Task: estimate the SOGGA result for FeCo2NiPd (P-1) (remark: doubtful: it includes the strain energy of another functional's geometry).
Answer: energy relative to the composition-weighted average of FeCo2Ni2 and FeCo2Pd2 in their C2/m forms 9.909 meV per atom